Q: What does GGA-PBE give for cubic BaSrHf2O6 in #225 (remark: doubtful: it includes the strain energy of another functional's geometry)?
A: The ΔE relative to the P4/mmm ordered structure (33% unlike pairs) is 4.037 meV atom⁻¹.